Calculated properties

crystal; symmetry; functional; remark; result
hexagonal NdTbH₂I₄; P-6m2; r2SCAN+rVV10; -; "5d-projected electron count per Nd site in the occupied bands 2.0; 5d-projected electron count per Tb site in the occupied bands 2.0; 1s-projected electron count per H site in the occupied bands 1.2; occupied H 1s band centre relative to the VBM -2.44 eV; 5p-projected electron count per I site in the occupied bands 5.2; occupied I 5p band centre relative to the VBM -1.84 eV"
cubic TiTa₂Nb; Fm-3m; r²SCAN; -; "Ti 3d contribution to N(E_F) in states per eV per Ti atom 1.51; Ta 5d contribution to N(E_F) in states per eV per Ta atom 1.14; Nb 4d contribution to N(E_F) in states per eV per Nb atom 0.96"
tetragonal V₃Ru₂Rh; P4/mmm; r²SCAN; -; "μ_0M_s 0.50 T; spin polarization at the Fermi level 77 %"
tetragonal ThNiSi; I4₁md; r²SCAN; -; worst-axis ρ_0λ 22.0 ×10⁻¹⁶ Ω m²
orthorhombic FeNi₂; Cmcm; r²SCAN; -; density of states at the Fermi level 0.60 per eV per atom
ZrFe4B2; P42/mnm; r²SCAN; -; "d ln μ/d ln V of the magnetic moment μ 1.25; bulk modulus of elasticity 186 GPa"
K3TeF7; Cm; r2SCAN shifted to the HSE06 gap; -; "n_∞ 1.51; high-frequency dielectric constant 2.27; real refractive index (589 nm) 1.53; zero-frequency electronic birefringence Δn(0) 0.012; double refraction for 589 nm light 0.014; Abbe number V_d 37"
monoclinic C₆H₁₆I₄N₂Pb; P2₁/c; r2SCAN+rVV10; -; "2p-projected electron count per N site in the occupied bands 4.0; occupied N 2p band centre relative to the VBM -8.92 eV; 1s-projected electron count per H site in the occupied bands 0.7; occupied H 1s band centre relative to the VBM -7.20 eV; 6s-projected electron count per Pb site in the occupied bands 2.0; occupied Pb 6s band centre relative to the VBM -6.92 eV"
monoclinic ZnNi₂O₃(O₂); C2/m; r2SCAN+U; metallic, and in good metals electrons carry most of the heat; "B/G ratio 1.96; longitudinal speed of sound 4.30 km/s; transverse speed of sound 2.37 km/s; average acoustic velocity 2.64 km/s; Debye temperature 334 K; κ_min 0.91 W/(m·K)"
trigonal NaAgTc₂O₈; P-3m1; r²SCAN; -; "effective mass of electrons in the (001) plane 4.9 mₑ; electron effective mass along c 9.4 mₑ"
orthorhombic SrIn₄Ga₂; Cmmm; r²SCAN; -; "Sr 4d contribution to N(E_F) in states per eV per Sr atom 0.39; In 5s contribution to N(E_F) in states per eV per In atom 0.17; In 5p contribution to N(E_F) in states per eV per In atom 0.27; Ga 4s contribution to N(E_F) in states per eV per Ga atom 0.069; Ga 4p contribution to N(E_F) in states per eV per Ga atom 0.41"
orthorhombic SrIn₄Se₇; Pmn2₁; r2SCAN+rVV10; -; average volume per atom 30 A^3/atom
orthorhombic Ca₂Ge₃; Cmcm; r²SCAN; -; "interband imaginary permittivity ε″ at 0.5 eV 23; interband imaginary permittivity ε″ at 0.75 eV 19; interband imaginary permittivity ε″ at 1 eV 19; interband imaginary permittivity ε″ at 1.25 eV 20; interband imaginary permittivity ε″ at 1.5 eV 20; interband imaginary permittivity ε″ at 2 eV 15"
monoclinic La(SeO₃)₂; P2₁/c; r²SCAN; -; energy separation to the next valence band of the same spin 0.00 eV
Sm2O3; P-3m1; r2SCAN shifted to the HSE06 gap; 4f levels left out; "optical absorption edge at 1 μm⁻¹ (direct transitions only) 6.10 eV; calculated absorption edge offset above E_g 0.68 eV; optical absorption edge at 10 μm⁻¹ (direct transitions only) 6.23 eV; optical absorption coefficient for vertical transitions at a wavelength of 589 nm 0.00 per μm; ideal solar cell efficiency for a 0.5 μm thick absorber with direct absorption only 0.0 %"
PbSnTeO6; P-31c; r2SCAN + spin-orbit coupling; -; "valence-band spin splitting 0.00 meV; linear-in-k valence-band spin-splitting parameter 0.00 eV Å; conduction-band spin splitting 0.00 meV; k-linear conduction-band spin-splitting coefficient 0.00 eV Å"
monoclinic Sr₃HfV₂O₉; C2; HSE; -; magnitude of the largest V magnetic moment within atomic spheres 0.75 Bohr magnetons
monoclinic ordered Sr₀.₇₅Ca₀.₂₅SnO₃; Pm; r²SCAN; -; "C11 268 GPa; C12 112 GPa; C13 112 GPa; C22 277 GPa; C23 101 GPa; C33 269 GPa"
Nd2US5; Pnma; r²SCAN; -; "total mag. moment w/o 4f contribution 2 μB per formula unit; magnetization μ₀M without 4f moments 0.13 T"
tetragonal La₂Ni₂Pd₅In; P4/mbm; r²SCAN; -; "Ni NQCC (absolute value) 24.4 MHz; frequency of the uppermost Ni NQR line 13.2 MHz; principal component of the electric field gradient at the indium site -5.05 ×10²¹ V/m²; quadrupole asymmetry parameter for indium 0.00; In NQCC (absolute value) 94.3 MHz; frequency of the uppermost In NQR line 15.7 MHz"
Fe2Rh3Pt2; Cmmm; r²SCAN; -; "interband imaginary permittivity ε″ at 3 eV 14; interband imaginary permittivity ε″ at 5 eV 5.7"
YAg2Cl5; C2/c; r2SCAN+rVV10; -; conduction-band effective mass 0.45 mₑ
trigonal SnSiTe₃; P-31m; HSE; -; calculated band gap including spin-orbit coupling 0.00 eV
tetragonal Sr₂RhAg; P4/mmm; r²SCAN; -; "colour parameter L* 83; CIELAB a* -2; CIELAB yellow-blue coordinate b* 3; colour coordinate C* (CIELAB) 4"